crystal & space group & case & method & surface energy [J/m2] \\
\hline
monoclinic ordered Mg$_{0.4}$Cd$_{0.6}$Te$_{0.2}$S$_{0.8}$ & P2$_1$ & (10$\bar{2}$)-oriented surface & DFT-r2SCAN & 0.42 \\